DFT results

crystal; system; theory; remark; result
gaseous GaHI2⁺; doublet, cation of: hydridodiiodogallium; ωB97X-D3(BJ); -; "Hirshfeld charge on the Ga atom 0.54 e; Hirshfeld charge on the H atom -0.01 e; Hirshfeld charge on each I atom 0.23 e; Hirshfeld spin population on the Ga atom 0.01; Hirshfeld spin population on the H atom 0.00; Hirshfeld spin population on each I atom 0.50"
amorphous In-Zn-O with In:Zn = 1:2; "Zn atom (bonded to 4 O; 3.55 Å from the defect) at an O vacancy holding one H (charge +1; as H on metal; the missing O was bonded to 2 In and 2 Zn; nearest metals Zn at 2.0 Å, Zn at 2.1 Å, In at 2.1 Å, In at 2.4 Å and Zn at 3.4 Å)"; HSE06 on r2SCAN geometries; "such values missed their lab check; a learned potential made the glass; the sign means little, as η is near 1"; quadrupole coupling C_Q of ⁶⁷Zn 20.2 MHz
amorphous InGaZnO4 of low density (5.53 g/cm³); "In atom (with a share of the trapped electrons; neighbours O at 2.13, 2.23 and 2.30 Å; nearest metal Zn at 2.82 Å; 4.48 Å from the defect) at interstitial H (charge -1; as a hydroxyl; nearest metals Zn at 2.3 Å, Zn at 2.4 Å, Ga at 3.0 Å, In at 3.0 Å and Zn at 3.0 Å)"; r2SCAN ΔSCF; "not checked against measurements; a learned potential made the glass; metals trap two of the electrons, and in HSE06 such forms are almost never as stable as charge +1; includes a lasting rearrangement of the glass; without the cell's charged background, about 0.2 eV higher per unit of positive charge"; core-level In 3d binding-energy shift (relative to its element's mean in the defect-free film) -0.45 eV
otherwise H-covered Si(110); band of the Si-H stretch of SiH bonded to three Si (one mode per cell) at the reacting site before the step SbH3(g) → SbH2* + H* (at two bonded surface atoms (bare Si and bare Si)), 1.3 nm² cell; r2SCAN+rVV10; -; "mean length of the stretching bonds 1.493 Å; Cartesian force constant between the bond's two atoms (along the bond) 16.0 eV/Å²"
a-SiO₂ with a surface OH coverage of 4.1 per nm²; "reaction [C2H3O2]* + Ru(dmpd)2 → dmpd* + [C2H3O2]Ru(dmpd) (Ru(dmpd)2 = bis(2,4-dimethylpentadienyl)ruthenium) at a full inhibitor layer of acetic acid (bound by AcOH + OH* → C2H3O2* + H2O; 3.4 per nm²), less one molecule per cell,, 1.45 nm² cell"; HSE06-D3(BJ)//r2SCAN+rVV10; "not checked against measurements; a higher saddle may lie on the way; a lower path may exist; from a constrained structure, not a true saddle; one patch of a glass that a learned potential made; the slab has a lower form"; "transition-state energy (relative to the separated reactants) 3.46 eV; activation barrier (from the adsorbed state) 4.32 eV"
m-HfO₂; P_{O} center, charge +2, spin 1/2, on the O site with 3 Hf at a mean 2.08 Å, about C1 symmetry, nucleus: O with 3 Hf at 2.07 to 2.17 Å and 1 P at 2.36 Å, 2.36 Å from the atom with the most spin; r2SCAN on HSE06 geometries; "this charge is never the stable one; in a test radical the isotropic part was over 25% off the all-electron value"; "isotropic ¹⁷O hyperfine coupling a -22.3 MHz; axial ¹⁷O hyperfine coupling b (A∥ = a + 2b) -9.26 MHz"
polar orthorhombic (Pca21) ZrO2 with Y on 12.5% of the cation sites and compensating vacancies on 3.12% of the O sites; (111) film at 0% biaxial strain, one quasi-random Zr28Y4O62 cell; HSE06 on r2SCAN+rVV10 geometries; "not checked against measurements; a more distorted form of the stress-free polar phase is lower"; theoretical band gap (counting any defect levels) 4.96 eV
Mo(CH₂CCH₂) on Mo(111); -; r2SCAN+rVV10//rev-vdW-DF2; the same calculation in rev-vdW-DF2 missed its lab check; formation energy (against Mo(s), CH4(g) and H2(g)) 2.17 eV